Computed values

Crystal, Symmetry, System, experiment, Theory, Remark, Calculated band gap [eV]
Be2Cd3Se3Te2, #160, -, -, HSE06 hybrid DFT, -, 1.2
La3POS2, #12, -, -, HSE06 hybrid DFT, -, 1.6
Ge6Se5Te, #12, uniaxially strained by +3% along [100], -, TM, doubtful: the gap is so narrow that the bands may be crossed or inverted, 0.0
BeCd2Te2Se, #8, constrained to the BeZn2Te2Se lattice, -, HSE06 hybrid DFT, -, 1.8
SnPtS4, #74, constrained to the SnPtSe4 lattice, -, HSE06 hybrid DFT, -, 1.8
Mg3Pd4Pb2, P-3m1, -, -, r2SCAN meta-GGA, -, 0.0
In3GaS4Te2, Cm, at 6 GPa, -, r2SCAN meta-GGA, -, 0.0
Ga5N4P, R3m, -, -, DFT (PBEsol), -, 0.0
rutile niobium(IV) oxide, #136, -, NbO2 (I41/a): band gap = 0.88 eV, vdW-DF-cx, -, 0.0
V2Sn, #139, -, -, HSE06 hybrid DFT, -, 0.0
Ag2Al2S3Te, #5, -, -, N12-SX, -, 2.7
WMoPt2, Cmmm, -, -, BLYP, -, 0.0
VSnO4, I41md, spins up-up-down-down, -, DFT-LDA, -, 0.0
C20H14N2, P-1, at 3 GPa, -, DD-RSH-CAM, -, 3.5
As2SO2, C2, +3% biaxial strain in the (001) plane, -, r²SCAN+D3(BJ), -, 2.7
Bi2SeO6, #64, constrained to the Bi2TeO6 lattice, -, HSE06 hybrid DFT, -, 1.8
Ta4ReTe10, Cm, -, -, HSE06 hybrid DFT, -, 0.0
AlNb3, #71, constrained to the AlW3 lattice, "unstrained AlNb3 (phase not stated): band gap = 0 eV (a metal, no gap)", DFT-LDA, -, 0.0
Zr3SnSe2Te6, P2/m, -, -, HSE06 hybrid DFT, -, 0.0
wurtzite zinc monoxide, #186, "biaxial ε∥ = +2.4%, (10-10) plane", unstrained ZnO (P63mc): band gap = 3.2 eV (bulk), rSCAN, -, 1.1
ordered MgS0.5Te0.5, #26, -, -, DFT-LDA, -, 2.0
K2HgSiTe4, I-42m, -0.75% uniaxial strain along [001], -, HSE06 hybrid DFT, -, 1.5
C12H12Cl4N2Pd, #2, -, -, HSE06+D3(BJ), -, 2.4
CdO, Fm-3m, -, optical gap = 2.2 eV, SCAN, -, 0.0
Pd3In2Sn3, R-3m, at 5 GPa, -, optB88-vdW, -, 0.0
LiAu2Al, #225, constrained to the ZrAu2Al lattice, -, DFT-LDA, -, 0.0
MAX-phase V2GaC, -, "biaxial ε∥ = -1.2%, (10-10) plane", -, HSEsol, -, 0.0
CrNi2Al3, P4/mmm, -2% biaxial strain in the (001) plane, -, DFT (PBEsol), not the ground state, 0.0
SrRuTeO6, #149, "biaxial ε∥ = -2.25%, (0001) plane", -, r²SCAN+SOC, -, 0.3
Ti5WMn4, P4/mmm, at 16 GPa, -, TASK, -, 0.0
CaLaMn4Ge4, #123, -, -, DFT (PBEsol), -, 0.0
WCoPt6, Fmmm, -, -, DFT (PBEsol), -, 0.0